Simulation summary

## platinum (No. 225), vacancy-trapped fluorine, F coordinated by 12 Pt
r²SCAN results
remark: run without spin, though r2SCAN would give the crystal moments
closest F-Pt contact: 2.76 angstrom
F–vacancy distance (vacancy on the nearest ideal Pt site): 0.00 angstrom